First-principles data

Within r²SCAN, B on N's site next to Si on B's site in h-BN [P63/mmc] (at the measured lattice, charge -1) (remark: such values missed their lab check, which had only other elements) is found to have an initial-state B 1s binding-energy shift from the perfect crystal (one atom 0.9 Å from the defect's centre) of -5.22 eV, an initial-state B 1s binding-energy shift from the perfect crystal (mean over 2 atoms 1.7 Å from the defect's centre) of -2.20 eV, an initial-state B 1s binding-energy shift from the perfect crystal (mean over 2 atoms 2.8 Å from the defect's centre) of -0.85 eV, an initial-state B 1s binding-energy shift from the perfect crystal (one atom 3.1 Å from the defect's centre) of -0.63 eV, an initial-state B 1s binding-energy shift from the perfect crystal (one atom 3.3 Å from the defect's centre) of -1.05 eV and an initial-state B 1s binding-energy shift from the perfect crystal (mean over 2 atoms 3.6 Å from the defect's centre) of -0.58 eV.